β-Si3N4 (0001) slab, Si-H coverage 6.0 nm⁻² and NH coverage 6.0 nm⁻², etch step (*N)2(*NH)SiH + HF(g) + HF(g) → (*N)(*NH)SiHF + *NH + HF(g) (HF breaking the Si-N back bond (to *N), with a second HF as the proton's relay), 1.50 nm² surface cell; r2SCAN+rVV10; highest occupied level of the slab (before the step, relative to vacuum) -5.15 eV; lowest unoccupied level of the slab (before the step, relative to vacuum) -0.63 eV; highest occupied level of the slab (after the step, with any gaseous product gone, relative to vacuum) -5.21 eV; lowest unoccupied level of the slab (after the step, with any gaseous product gone, relative to vacuum) -0.65 eV
hydroxylated α-cristobalite SiO2(101) (single silanols, 4.9 OH/nm²), reaction La-O-H* + LaCp3 → La-O-La(C5H5)2* + CpH (next cycle's ligand exchange; following O-H* + LaCp3 → O-La(C5H5)2* + CpH and then O-La(C5H5)2* + H2O → O-La(C5H5)(OH)* + CpH and then O-La(C5H5)(OH)* + H2O → O-La(OH)2* + CpH; the grafted La is bonded to two O and two OH of the surface), 1.63 nm² supercell; r2SCAN+rVV10 (remark: the reference surface relaxed to a lower form; the starting fragment isn't quite the equation's); highest occupied level of the slab (before the step, relative to vacuum) -6.90 eV; lowest unoccupied level of the slab (before the step, relative to vacuum) -1.28 eV; change in the cell's outward dipole (at the transition state, from the surface before the step) -0.34 e Å